DFT results

An O atom (bonded to 1 In and 2 Ga at 1.87 to 2.11 Å) in InGaZnO4 (amorphous, low density, 5.53 g/cm³) (defect-free, melt-quenched sample 7) was studied in HSE06 on r²SCAN geometries (remark: such values missed their lab check; a learned potential made the glass), where its ¹⁷O quadrupole coupling C_Q (eQV_zz/h) equals 6.22 MHz.